Calculated properties

[PBEsol] cubic La2NiZn (Fm-3m), on the lattice of Y2NiZn: net magnetic moment μ = 0.00 μ_B/atom